We ran HSE06+D3 on Mg2Al2S2Se3 (P-3m1) (-4.5% uniaxial strain along [1-100], other dimensions held) and found that its average nearest-neighbor distance ⟨d_NN⟩ is 2.343 Å, its smallest first-neighbour distance of aluminum is 2.151 Å and its maximum first-shell Al–neighbour separation r_max is 2.151 Å.